Calculated properties

Cr3 Rb3 S1 Se5 (Cm); HSE; average distance between Se and its 3 nearest neighbours: 2.585 Å; average distance between S and its 3 nearest neighbours: 2.480 Å
Hf1 Se6 Ti1 Zr1 (Cm); r²SCAN+D3(BJ); average distance between Se and its 3 nearest neighbours: 2.637 Å
BeAl2TeSe3 (P1); r²SCAN; average distance between Se and its 3 nearest neighbours: 2.369 Å
Ga2 S1 Se1 Te2 Zn1 (P1); r²SCAN; average distance between Se and its 3 nearest neighbours: 2.451 Å
Hg1 In2 Se2 Te2 (P2); HSE; average distance between Se and its 3 nearest neighbours: 2.652 Å; average distance between Te and its 3 nearest neighbours: 2.810 Å
Pt3 S4 Se2 (C2/m); r²SCAN+D3(BJ); average distance between Se and its 3 nearest neighbours: 2.496 Å
Rb1 Sc1 Se1 Te1 (P1); r²SCAN; average distance between Se and its 3 nearest neighbours: 2.760 Å
Ge4 S4 Se1 Sn2 Te1 (Cm); GGA-PBEsol; average distance between Se and its 3 nearest neighbours: 2.655 Å; average distance between Te and its 3 nearest neighbours: 2.811 Å
HgGaAlTe3Se (P1); r²SCAN; average distance between Se and its 3 nearest neighbours: 2.536 Å
Ag2 Ba2 S2 Se3 Te1 Y2 (Cm); GGA-PBEsol; average distance between Se and its 3 nearest neighbours: 2.791 Å; average distance between Te and its 3 nearest neighbours: 2.956 Å
Sn2Pt2S6TeSe (Cm); r²SCAN+D3(BJ); average distance between Se and its 3 nearest neighbours: 2.477 Å; average distance between Te and its 3 nearest neighbours: 2.612 Å
Hf1 S1 Se5 Zr2 (Cm); r²SCAN+D3(BJ); average distance between Se and its 3 nearest neighbours: 2.682 Å; average distance between S and its 3 nearest neighbours: 2.554 Å
Au6 Fr2 S1 Se3 (Cm); GGA-PBEsol; average distance between Se and its 3 nearest neighbours: 2.440 Å; average distance between S and its 3 nearest neighbours: 2.323 Å
ZrWSn2Se3S5 (P1); r²SCAN; average distance between Se and its 3 nearest neighbours: 2.720 Å
Ge6 S5 Se1 (Cm); r²SCAN+rVV10; average distance between Se and its 3 nearest neighbours: 2.537 Å; average distance between S and its 3 nearest neighbours: 2.421 Å
Sc4SeS5 (Pm); r²SCAN; average distance between Se and its 3 nearest neighbours: 2.740 Å; average distance between S and its 3 nearest neighbours: 2.542 Å